compound; system; method; remark; result
the gas-phase ion-pair formation e⁻ + CF2ClCF2Cl → CF2ClCF2⁺ + Cl⁻ + e⁻; parent molecule: 1,2-dichlorotetrafluoroethane; B2GP-PLYP-D3(BJ)//ωB97X-D3(BJ); not checked against measurements; Eth (thermochemical, 0 K) 8.91 eV
OH-terminated amorphous SiO₂ (4.1 OH nm⁻²); "HfCl4 adsorbed on a full inhibitor layer of 2,2,6,6-tetramethyl-3,5-heptanedione (enol) (bound by Hthd + OH* → C11H19O2* + H2O; 1.4 per nm²), 1.45 nm² supercell"; rev-vdW-DF2//r2SCAN+rVV10; "not checked against measurements; one patch of a glass that a learned potential made; the reference layer relaxed to a lower form; the slab has a lower form"; molecular ΔE_ads (negative for binding) -0.82 eV